Simulation summary

crystal; space group; system; method; remark; surface energy [J/m2]
lead cadmium arsenide (Pb2CdAs2); No. 36; (1 0 0) face, film 4.5 angstroms in thickness; DFT-PBEsol; doubtful: it includes the strain energy of another functional's geometry; 0.45